Calculated properties

We ran HSEsol on nickel(II) selenide (NiSe) in R-3m and found that its density of states within about 0.2 eV of the Fermi level is 0.553 states/eV per atom and its mean Fermi velocity is 5.581 10⁵ m/s. We ran DFT-LDA on Ta2Cr2C3 in C2/m (+3% biaxial strain in the (010) plane) and found that its density of states within about 0.2 eV of the Fermi level is 0.495 states/eV per atom. We ran HSE on WTiSi in I4mm and found that its density of states within about 0.2 eV of the Fermi level is 0.293 states/eV per atom and its mean Fermi velocity is 4.828 10⁵ m/s. We ran DFT-LDA on SnIn2S in R-3m and found that its density of states within about 0.2 eV of the Fermi level is 0.430 states/eV per atom and its mean Fermi velocity is 8.902 10⁵ m/s. We ran HISS+SOC on NiSe2 in P-3m1 (+1.2% biaxial strain in the (0001) plane) and found that its density of states within about 0.2 eV of the Fermi level is 0.344 states/eV per atom and its mean Fermi velocity is 5.127 10⁵ m/s. When LuWO4 in Cmmm is calculated with AM05+U+SOC (remark: doubtful: a missing or small moment may come from starting with too little spin, or none), the density of states within about 0.2 eV of the Fermi level is 0.487 states/eV per atom. We ran GGA-PBEsol on ScZrZnCd in I4/mmm (on the lattice of YZrZnCd) and found that its density of states within about 0.2 eV of the Fermi level is 1.111 states/eV per atom. We ran r2SCAN+rVV10 on Al2CuNi in I-4m2 and found that its density of states within about 0.2 eV of the Fermi level is 0.300 states/eV per atom and its mean Fermi velocity is 7.193 10⁵ m/s.